Calculated properties

| formula | space group | method | computed smallest direct band-gap energy E_g,dir [eV] |
|---|---|---|---|
| BaCaF4 | Cmc21 | HSE06 | 8.53 |